| compound | space group | method | mean Bader basin volume (Ir) [Å³] | mean Bader basin volume (Au) [Å³] | mean Bader basin volume (In) [Å³] |
|---|---|---|---|---|---|
| Ir<sub>2</sub>AuIn<sub>4</sub> | R-3m | r2SCAN | 24.2 | 25.8 | 19.0 |